DFT results

At the HSE06 level, H5PuRh (space group Immm) shows a calculated E_g of 0.00 eV.
According to HSE06, Rb3CaSn2Br9 (space group P-3m1) has a calculated E_g of 2.59 eV.